Mn4Ni3As4 (P-43m) was studied in r2SCAN, where its net moment equals 1.5 μB/atom. BiS3SbSe (C2/m) (wavelength: 530, thickness: 500, diameter: 5, bias: 0, gap: HSE06, bands: semilocal) was studied in HSE06, with r2SCAN's spin-orbit correction, where its theoretical band gap in the photodiode equals 1.34 eV. Within r2SCAN+rVV10, TlSn2Sb (P4/mmm) is found to have an energy of formation of 0.2 eV/atom. BiLi2S4Sb (P2/m) was studied in HSE06, where its theoretical band gap equals 1.7 eV.